* α-cristobalite SiO2(101) with a surface Si-H density of 4.9 nm⁻², reaction MoOCl4 → MoOCl4* (with its Mo=O added across a bond of the surface's Si, which opens), 1.63 nm² supercell: r2SCAN+rVV10 length of the new Mo-O bond in the product 1.88 Å, length of the new O-Si bond in the product 1.65 Å
* alpha-GeTe, Pb_Ge defect, under the most favourable growth conditions for the dopant, Δμ_Pb = -0.89 eV and Δμ_Ge = 0 eV relative to the elemental phases: r2SCAN+rVV10 with HSE06 band edges (remark: the defect may not keep this charge in a larger cell; not checked against measurements) formation energy with Fermi level at valence band top (charge -2) 2.23 eV
* amorphous oxide with a metal composition of In:Ga:Zn = 2:1:1, Zn atom (neighbours O at 1.92, 1.95, 2.06 and 2.07 Å; H at 1.90 Å; nearest metal Zn at 3.04 Å; 1.9 Å from the defect) at interstitial H (charge 0; as H on metal; nearest metals Zn at 1.8 Å, Zn at 1.9 Å, In at 2.0 Å, Zn at 2.4 Å and Ga at 3.2 Å): LAK on r2SCAN geometries (remark: a learned potential made the glass; this form is never the stable one in HSE06) net s spin on the atom (in its PAW sphere) -0.004 electrons, net p spin on the atom (in its PAW sphere) -0.004 electrons, net d spin on the atom (in its PAW sphere) 0.039 electrons
* zinc-blende InP (F-43m), N_P defect, chemical potentials referenced to the elemental phases: r2SCAN+rVV10 with HSE06 band edges (remark: not checked against measurements) formation energy with Fermi level in mid gap 1.30 eV, most stable charge with Fermi level in mid gap 0.00 e